Crystal & Symmetry & Case & Theory & Remark & Isotropic ⁹¹Zr HFCC [MHz] \\
\hline
monoclinic ZrO2 & P21/c & C on O's site next to Si on Zr's site, charge -1, spin 1/2, on the O site with 4 Zr at a mean 2.21 Å, about C1 symmetry, nucleus: Zr with 6 O at 2.04 to 2.30 Å and 1 C at 2.38 Å, 2.38 Å from the atom with the most spin & HSE06 & this charge is never the stable one; the isotropic part is numerically unsure by about 3 MHz; the isotropic part lacks core polarization & -62.9 \\
ordered Hf$_{0.5}$Zr$_{0.5}$O$_2$ & Pc & carbon-lanthanum pair (C$_{O}$–La$_{Zr}$), polar orthorhombic phase, Hf and Zr in alternate (001) planes, charge 0, spin 1/2, on the O site with 1 Hf and 2 Zr at a mean 2.11 Å, about C1 symmetry, nucleus: Zr with 7 O at 2.00 to 2.45 Å and 1 C at 2.18 Å, 2.18 Å from the atom with the most spin & r²SCAN on HSE06 geometries & the isotropic part is numerically unsure by about 3 MHz; the isotropic part lacks core polarization; in a test radical the isotropic part was over 25% off the all-electron value & -7.90 \\